First-principles data

Within rev-vdW-DF2, atomic P adsorbed on Ru/Si-terminated CsCl-type RuSi(110) is found to have a d_min(P–Si), adsorbate P to surface Si of 2.24 Å and a d_min(P–Ru), adsorbate P to surface Ru of 2.36 Å.

Within rev-vdW-DF2, PH adsorbed on Ni/Si-terminated NiSi(010) (axes b < a < c) is found to have a d_min(P–Si), adsorbate P to surface Si of 2.24 Å, a d_min(P–Ni), adsorbate P to surface Ni of 2.27 Å and an internal P-H bond length of the adsorbate of 1.43 Å.

PH2 surface species on a NiSi2(111) slab with silicon termination was studied in rev-vdW-DF2, where its d_min(P–Si), adsorbate P to surface Si equals 2.28 Å and its internal P-H bond length of the adsorbate equals 1.44 Å.

Within rev-vdW-DF2, atomic P adsorbed on Co/Si-terminated CoSi2(110) is found to have a d_min(P–Si), adsorbate P to surface Si of 2.24 Å and a d_min(P–Co), adsorbate P to surface Co of 2.39 Å.

Within rev-vdW-DF2, P_ad on the Si-terminated (112) facet of tetragonal MoSi2 (remark: the surface itself rearranges) is found to have a d_min(P–Si), adsorbate P to surface Si of 2.20 Å and a d_min(P–Mo), adsorbate P to surface Mo of 2.62 Å.